Computed values

rigid-ion Morse (force field) gives Zr2TiSiO8 (Cmmm) a bulk modulus B0 of 266 GPa.
PBE gives CdAl2SnSb4 (Cm) (remark: doubtful: it includes the strain energy of another functional's geometry) a formation energy per atom of -0.1 eV atom⁻¹.
PBE+U predicts that Pb3As2O8 (C2) (on the lattice of Pb3V2O8) has a computed bandgap of 3.1 eV.
PBE+U predicts that Tl6Ti2VF18 (P-3m1) has a net spin moment of 0.0 μB per atom.
r2SCAN gives Ba2YInSe5 (Cmc2_1) (+4.5% (001) biaxial strain) a direction-averaged hole mass mh (harmonic mean) of 0.568 m_0, a ΔE vs. the undeformed cell of 21.76 meV atom⁻¹ and a half-trace of the in-plane stress tensor (compression negative) of 2.485 GPa.
r2SCAN+rVV10 predicts that TaSnS4 (P2/m) has an electronic DOS in a window of about ±0.2 eV centered on the Fermi energy of 0.398 states/eV per atom.
r2SCAN predicts that β-divanadium hydride (C2/m) (+3% (001) biaxial strain) has an electronic DOS in a window of about ±0.2 eV centered on the Fermi energy of 0.630 states/eV per atom and an average Fermi velocity of 3.744 10⁵ m/s.
PBEsol gives ruthenium diphosphide (Pnnm) (with the lattice vectors of FeP2) (remark: doubtful: the gap is so narrow that the bands may be crossed or inverted) a computed bandgap of 0.1 eV. In experiments on unstrained RuP2 (Pnnm), the optical gap is 0.8 eV (300 K, direct).